{"formula": "α-cristobalite SiO2(101) with 4.9 single silanols per nm²", "case": "reaction O-Hf(NEtMe)3* + AcOH → O-Hf(NEtMe)2(OAc)* + HNEtMe (co-reactant's ligand exchange; following O-H* + Hf(NEtMe)4 → O-Hf(NEtMe)3* + HNEtMe; the grafted Hf is bonded to one O and one OH of the surface), 1.63 nm² cell", "xc": "rev-vdW-DF2//r2SCAN+rVV10", "remark": "not checked against measurements", "energy of adsorption before reaction, with negative values for bound states [eV]": -0.94, "best-site reaction energy including product desorption, from separated reactants to separated products (best of the sites found) [eV]": -1.16}
{"formula": "Si(100)-(2×1), with one H on each dimer atom", "case": "reaction Si-H* + Si(OEt)4 → Si-OEt* + SiH(OEt)3 (ligand's swap with surface hydrogen), 1.18 nm² cell", "xc": "HSE06-D3(BJ)//r2SCAN+rVV10 with a ωB97M-V cluster correction", "remark": "not checked against measurements", "energy change on reactant adsorption (adsorbed minus separated) [eV]": -0.67, "reaction energy after byproduct desorption, relative to the separated reactants [eV]": 0.39, "energy change on going from infinitely separated reactants to surface-bound products, before any desorb [eV]": -0.16, "desorption energy of the gaseous byproduct [eV]": 0.55}